Computed values

compound & functional & result \\
\hline
selenium impurity occupying silicon site 1 in plane 2, surrounded by 4 Si, at an amorphous Ti$_{0.50}$Si$_{0.50}$ contact on silicon (sample 19) & HSE06 + spin-orbit coupling & E$_{seg}$ relative to the bulk -2.15 eV; ΔΦ$_{Bn}$ -0.299 eV \\
Al hopping along Si⁰-Si¹⁺-O at a Si(110)/SiO2 interface, model A (entry 60: Si-Si 2.45 Å, Si-O-Si 150°) & PET-MAD (a learned potential) & defect formation energy E$_{form}$, taking the atom in crystalline silicon as the reference 1.22 eV; energy barrier for the hop 0.297 eV \\
H diffusing in amorphous SiO$_2$ by the As-Si(IV)-CH$_2$ pathway with two O atoms replaced by As and CH$_2$ (model E, around site no. 31, θ(Si-O-Si) = 120° and 120°) & PET-MAD (a learned potential) & defect formation energy E$_{form}$, taking the atom in crystalline silicon as the reference -1.97 eV; energy barrier for the hop 2.40 eV \\
Al hopping along O-Si⁴⁺-NH(for O) in amorphous SiO2, model A (around 79: Si-O-Si 137° and 138°) at -1.5% strain & DFT-HSE06 & reaction energy ΔE for the diffusion step 0.530 eV; energy barrier for the hop 1.88 eV \\
substitutional Ga on Si site 4 (1 Ti and 4 Si neighbors) in layer 2 of the a-Ti$_{0.33}$Si$_{0.67}$/Si interface (sample 2) & HSE06 + spin-orbit coupling & E$_{seg}$ relative to the bulk -1.30 eV; ΔΦ$_{Bn}$ 0.259 eV \\
O2 on a monolayer of Rh on Ru(0001), with oxygen at 1/4 ML & PET-MAD (a learned potential) & energy barrier for O$_2$ dissociation 0.00 eV; adsorption energy of dissociatively adsorbed O$_2$ -4.35 eV \\
O on Pt–Cu–Pt(111) & r²SCAN (our DFT code, four layers) & adsorption energy of oxygen at a coverage of 1/4 ML -0.944 eV; energy of adsorption of additional oxygen from 1/4 up to 1/2 monolayer coverage -0.369 eV; ΔΦ at 1/4 ML -0.10 eV; O–surface stretching frequency at 1/4 ML 466 cm-1 \\
Ir Σ11(113) GB + O (interstitial, site 1) & LDA (SIESTA, unrelaxed, minimal basis) & specific resistance 0.2424 fΩ m² \\
S dopant in a void of the amorphous Ti$_{0.50}$(Si,Ge)0.50 contact layer on Si$_{0.5}$Ge$_{0.5}$ (wide sample 3, site 1, coordinated by 1 Ti, 3 Ge and 3 Si) & PET-MAD (a learned potential, unrelaxed) & E$_{seg}$ relative to the bulk 0.866 eV \\
Sn_Si point defect in layer 1 of Si$_{0.5}$Ge$_{0.5}$/a-Ti$_{0.50}$(Si,Ge)0.50 interface sample 9 (site 1, coordination environment: 1 Ti, 2 Ge, 2 Si) & HSE06 + spin-orbit coupling & E$_{seg}$ relative to the bulk 0.147 eV; ΔΦ$_{Bn}$ -0.0431 eV \\
SiHCl insertion into ClH$_2$Si-NH$_2$ & OrbMol (a learned potential, on PBE0 structures) & complex binding energy 80.13 kJ mol⁻¹; insertion barrier relative to separated reactants -22.74 kJ mol⁻¹; ΔE$_{rxn}$ -171.14 kJ mol⁻¹ \\
O adlayer on a monolayer Li film atop Pd on Au(111) under an imposed strain of +2% & r²SCAN (VASP) & adsorption energy of oxygen at a coverage of 1/4 ML -6.05 eV; energy of adsorption of additional oxygen from 1/4 up to 1/2 monolayer coverage -2.02 eV; oxygen adsorption energy for the coverage step from 1/2 to 1 ML 0.928 eV; ΔΦ at 1/4 ML -0.11 eV; O–surface stretching frequency at 1/4 ML 137 cm-1 \\